{"formula": "Cs2CrCl4 (cesium tetrachlorochromate(II))", "sg": "I4/mmm, #139", "case": "(001) facet, top layer CsCl, then CrCl2", "xc": "r2SCAN+rVV10", "direction-averaged surface stress (tensile positive) [N/m]": 0.0}
{"formula": "calcium magnesium telluride (Ca5MgTe6)", "sg": "C2/m, #12", "case": "Mg-on-Ca antisite, site 4h at 0 0.17 0.5, in the growth that favours it most", "xc": "r2SCAN+rVV10 with HSE06 band edges", "defect formation energy with EF halfway between the VBM and CBM [eV]": 0.15}